Computed values

Compound; Symmetry; System; Method; Remark; Result
defect chalcopyrite CdGa2Se4; I-4; +1.5% biaxial strain in the (110) plane, other dimensions held; PBE+D3; -; harmonic mean of the directional hole effective masses 0.347 m_e
Ge3Si7; Cm; uniaxially strained by +1.2% along [100]; DFT-PBE; -; "harmonic mean of the directional hole effective masses 0.173 m_e; E_strained − E_unstrained 1.377 meV/atom; stress along the uniaxial loading direction (positive for tension) 1.747 GPa"
Ge3Sn2SiN8; Pm; uniaxial [100] strain of +3%, laterally clamped; DFT-PBEsol; doubtful; "harmonic mean of the directional hole effective masses 2.964 m_e; E_strained − E_unstrained 8.046 meV/atom"
CrMo3O12; Pm; -; rVV10; -; harmonic mean of the directional hole effective masses 1.839 m_e
Tl3SbTe3; R3m; under +1.5% shear between [1-100] and [0001]; DFT-PBE; -; "harmonic mean of the directional hole effective masses 0.551 m_e; E_strained − E_unstrained 0.100 meV/atom; shear stress 0.061 GPa"
osmium sesquisilicide; Pbcn; (001) in-plane biaxial strain of +3%; DFT (r2SCAN); doubtful; harmonic mean of the directional hole effective masses 0.697 m_e
thallium iodide; -; 2D slab, biaxial strain ε_∥ = +1%; DFT (r2SCAN); -; harmonic mean of the directional hole effective masses 0.382 m_e
In3AlGa2N6; P31m; -1.5% uniaxial strain along [0001]; DFT-PBE; -; harmonic mean of the directional hole effective masses 0.313 m_e
Pb2HfTiO6; Pmm2; -; DFT (LDA); doubtful; harmonic mean of the directional hole effective masses 0.544 m_e
Mo2STe3; Imm2; ε_biax = +1% in the (010) plane, all other strains zero; rev-vdW-DF2; -; "harmonic mean of the directional hole effective masses 1.467 m_e; E_strained − E_unstrained 2.365 meV/atom; mean in-plane stress σ_∥ (positive = tensile) 1.700 GPa"
Sr2CP2Cl2; C2/m; (001) in-plane biaxial strain of -1%; DFT-PBE; -; "harmonic mean of the directional hole effective masses 0.854 m_e; E_strained − E_unstrained 0.596 meV/atom; mean in-plane stress σ_∥ (positive = tensile) -0.315 GPa"
AlSi2TaO8; I-4m2; -; DFT-PBEsol; -; harmonic mean of the directional hole effective masses 1.808 m_e
In4TeSeS2; Pm; -; PBE+D3(BJ); -; harmonic mean of the directional hole effective masses 0.374 m_e
potassium calcium fluoride fluoroperovskite; Pm-3m; -; DFT-PBE; doubtful; harmonic mean of the directional hole effective masses 3.856 m_e
HfSnS4; Pmn21; at 20 GPa; DFT-PBE; -; harmonic mean of the directional hole effective masses 0.259 m_e
Pb3Ti2SnO9; Pm; -; DFT-PBEsol; doubtful; harmonic mean of the directional hole effective masses 0.572 m_e